Compound; Symmetry; Functional; Result
Y3MgFe; C2/m; r²SCAN; "plasma energy 1.70 eV; √⟨v_F²⟩ 1.91 ×10⁵ m/s; ρ0 × λ 36.5 ×10⁻¹⁶ Ω m²; ωp,min 1.53 eV; largest principal value of ωp 1.85 eV; ρ × λ (best axis) 31.2 ×10⁻¹⁶ Ω m²"
Sc2PdB6; Pbam; r²SCAN; "color coordinate L* 74; a* -2; b* coordinate in CIELAB colour space 3; CIELAB chroma C* 4"